DFT results

Crystal; Symmetry; Method; Mean atomic volume [A^3/atom]
Zn₂Cd₃Se₃Te₂; #8; N12; 28
AgRh₂Ca₂; #12; DFT-r2SCAN; 21